Simulation summary

At the LAK on r2SCAN geometries level, a Zn atom (bonded to 4 O; 2.93 Å from the defect) at interstitial H (charge -1; as a hydroxyl; nearest metals Ga at 2.3 Å, Zn at 2.4 Å, In at 2.6 Å, Zn at 2.9 Å and In at 3.0 Å) in InGaZnO4 (amorphous, low density, 4.75 g/cm³) (remark: such values missed their lab check; a learned potential made the glass; metals trap two of the electrons, and in HSE06 such forms are almost never as stable as charge +1; the sign means little, as η is near 1) shows a quadrupole coupling C_Q of ⁶⁷Zn of 9.1 MHz.
According to r²SCAN, a Zn atom (bonded to 4 O at 1.93 to 2.14 Å) in a-In–Ga–Zn–O with cation ratio In:Ga:Zn = 2:2:1 (quenched structure 3, no defects) (remark: such values missed their lab check; a learned potential made the glass) has a quadrupole coupling C_Q of ⁶⁷Zn of 20.7 MHz and a field-gradient asymmetry η of 0.86.
According to HSE06 on r2SCAN geometries, a Zn atom (bonded to 4 O; 3.97 Å from the defect) at an O vacancy holding one H (charge +1; as H on metal; the missing O was bonded to 1 Ga and 2 Zn; nearest metals Ga at 1.7 Å, Zn at 1.9 Å, Zn at 2.9 Å, Ga at 3.4 Å and Zn at 3.4 Å) in a-In–Ga–Zn–O with cation ratio In:Ga:Zn = 1:1:4 (remark: such values missed their lab check; a learned potential made the glass) has a quadrupole coupling C_Q of ⁶⁷Zn of 13.1 MHz.
According to HSE06 on r2SCAN geometries, a Zn atom (bonded to 4 O; 3.71 Å from the defect) at an O vacancy (charge +2; the missing O was bonded to 2 Ga and 2 Zn; nearest metals Zn at 2.4 Å, Ga at 2.4 Å, Zn at 2.5 Å, Ga at 3.0 Å and Zn at 3.1 Å) in a-In–Ga–Zn–O with cation ratio In:Ga:Zn = 1:3:6 (remark: such values missed their lab check; a learned potential made the glass) has a quadrupole coupling C_Q of ⁶⁷Zn of -12.7 MHz.
According to HSE06 on r2SCAN geometries, a Zn atom (bonded to 4 O; 2.40 Å from the defect) at interstitial H (charge -1; as a hydroxyl; nearest metals Zn at 2.3 Å, Zn at 2.4 Å, In at 2.5 Å, Zn at 2.8 Å and Zn at 3.1 Å) in a-In–Ga–Zn–O with cation ratio In:Ga:Zn = 1:1:2 (remark: such values missed their lab check; a learned potential made the glass; metals trap two of the electrons, and in HSE06 such forms are almost never as stable as charge +1) has a quadrupole coupling C_Q of ⁶⁷Zn of -16.9 MHz.
At the HSE06 on r2SCAN geometries level, a Zn atom (bonded to 4 O; to 5 O without the defect; 3.29 Å from the defect) at interstitial H (charge -1; as H on metal; nearest metals Zn at 1.7 Å, In at 2.0 Å, Zn at 2.4 Å, Ga at 3.2 Å and In at 3.2 Å) in a-In–Ga–Zn–O with cation ratio In:Ga:Zn = 4:2:3 (remark: such values missed their lab check; a learned potential made the glass; usually not the lowest form at this charge) shows a quadrupole coupling C_Q of ⁶⁷Zn of -15.4 MHz.
According to r2SCAN with semicore states, a Zn atom (bonded to 5 O at 2.01 to 2.15 Å) (the lower in coupling of 2 such) in amorphous In-Zn oxide (In:Zn = 1:3) (defect-free, quenched sample 2) (remark: such values missed their lab check; a learned potential made the glass) has a quadrupole coupling C_Q of ⁶⁷Zn of 21.3 MHz.